First-principles data

DFT (r2SCAN) run on orthorhombic strontium tellurate in Pbcn, at 600 K finished: phonon thermal conductivity (κph) = 1.6 W m⁻¹ K⁻¹, isotopically pure lattice thermal conductivity = 1.6 W m⁻¹ K⁻¹, phonon thermal conductivity for a grain size of 100 nm = 1.4 W m⁻¹ K⁻¹, phononic thermal diffusivity = 0.65 mm²/s, heat capacity at constant volume (Cv) = 2.47 MJ/(m³ K), heat-capacity-weighted phonon–phonon linewidth in per cent of frequency = 3.9
DFT (r2SCAN) run on orthorhombic Ag₂CdGeS₄ in Pna2₁, at 300 K finished: a-axis lattice thermal conductivity = 0.44 W m⁻¹ K⁻¹, κL along b = 0.50 W m⁻¹ K⁻¹, c-axis lattice thermal conductivity = 0.48 W m⁻¹ K⁻¹
r2SCAN+rVV10 run on hexagonal Ba₃As₂P in P6̄2m, at 300 K finished: phonon thermal conductivity (κph) = 2.6 W m⁻¹ K⁻¹, isotopically pure lattice thermal conductivity = 2.6 W m⁻¹ K⁻¹, phonon thermal conductivity for a grain size of 100 nm = 1.8 W m⁻¹ K⁻¹, phononic thermal diffusivity = 2.2 mm²/s, heat capacity at constant volume (Cv) = 1.15 MJ/(m³ K), heat-capacity-weighted phonon–phonon linewidth in per cent of frequency = 1.9
DFT (r2SCAN) run on tetragonal TaO(AsO₄) in P4/n, at 600 K finished: a-axis lattice thermal conductivity = 5.2 W m⁻¹ K⁻¹, κL along b = 5.2 W m⁻¹ K⁻¹, c-axis lattice thermal conductivity = 5.0 W m⁻¹ K⁻¹
r2SCAN+rVV10 run on monoclinic niobium ditelluride, at 600 K (remark: metallic, and in good metals electrons carry most of the heat; by PBEsol + spin-orbit coupling, their part is 7.5 W/(m K) at 300 K; the lattice part leaves out scattering by electrons, so may be too high) finished: phonon thermal conductivity (κph) = 2.5 W m⁻¹ K⁻¹, isotopically pure lattice thermal conductivity = 2.5 W m⁻¹ K⁻¹, phonon thermal conductivity for a grain size of 100 nm = 1.9 W m⁻¹ K⁻¹, phononic thermal diffusivity = 1.6 mm²/s, heat capacity at constant volume (Cv) = 1.54 MJ/(m³ K), heat-capacity-weighted phonon–phonon linewidth in per cent of frequency = 2.5
DFT (r2SCAN) run on monoclinic AuO in C2/c, at 600 K finished: phonon thermal conductivity (κph) = 6.8 W m⁻¹ K⁻¹, isotopically pure lattice thermal conductivity = 6.8 W m⁻¹ K⁻¹, phonon thermal conductivity for a grain size of 100 nm = 5.3 W m⁻¹ K⁻¹, phononic thermal diffusivity = 2.8 mm²/s, heat capacity at constant volume (Cv) = 2.43 MJ/(m³ K), heat-capacity-weighted phonon–phonon linewidth in per cent of frequency = 1.8
DFT (r2SCAN) run on BaAlF5 in P212121, at 300 K finished: a-axis lattice thermal conductivity = 1.9 W m⁻¹ K⁻¹, κL along b = 1.5 W m⁻¹ K⁻¹, c-axis lattice thermal conductivity = 1.4 W m⁻¹ K⁻¹
r2SCAN+rVV10 run on tetragonal CuIn₃Sb₂Te₂ in P4̄m2, at 300 K finished: phonon thermal conductivity (κph) = 6.9 W m⁻¹ K⁻¹, isotopically pure lattice thermal conductivity = 7.0 W m⁻¹ K⁻¹, phonon thermal conductivity for a grain size of 100 nm = 3.3 W m⁻¹ K⁻¹, phononic thermal diffusivity = 5.5 mm²/s, heat capacity at constant volume (Cv) = 1.25 MJ/(m³ K), heat-capacity-weighted phonon–phonon linewidth in per cent of frequency = 1.3
r2SCAN+rVV10 run on monoclinic YBiSe₃ in P2₁/m, at 300 K finished: phonon thermal conductivity (κph) = 1.7 W m⁻¹ K⁻¹, isotopically pure lattice thermal conductivity = 1.7 W m⁻¹ K⁻¹, phonon thermal conductivity for a grain size of 100 nm = 1.2 W m⁻¹ K⁻¹, phononic thermal diffusivity = 1.3 mm²/s, heat capacity at constant volume (Cv) = 1.34 MJ/(m³ K), heat-capacity-weighted phonon–phonon linewidth in per cent of frequency = 2.3
DFT (r2SCAN) run on tetragonal BaPb₂BrF₅ in P4/nmm, at 300 K finished: a-axis lattice thermal conductivity = 1.2 W m⁻¹ K⁻¹, κL along b = 1.2 W m⁻¹ K⁻¹, c-axis lattice thermal conductivity = 0.47 W m⁻¹ K⁻¹
DFT (r2SCAN) run on tetragonal CdZnGe₂P₄ in I4̄, at 600 K finished: a-axis lattice thermal conductivity = 8.7 W m⁻¹ K⁻¹, κL along b = 8.7 W m⁻¹ K⁻¹, c-axis lattice thermal conductivity = 8.6 W m⁻¹ K⁻¹
DFT (r2SCAN) run on orthorhombic nickel monosilicide in Pmmn, at 600 K (remark: metallic, and in good metals electrons carry most of the heat; by r2SCAN, their part is 76 W/(m K) at 300 K; the lattice part leaves out scattering by electrons, so may be too high) finished: a-axis lattice thermal conductivity = 5.8 W m⁻¹ K⁻¹, κL along b = 6.4 W m⁻¹ K⁻¹, c-axis lattice thermal conductivity = 8.4 W m⁻¹ K⁻¹